Calculated properties

| Formula | Symmetry | Theory | net magnetization [Bohr magnetons per atom] |
|---|---|---|---|
| Hf$_3$Ir$_3$Ge$_2$Si | P-62m, hexagonal | DFT (PBEsol) | 0.0 |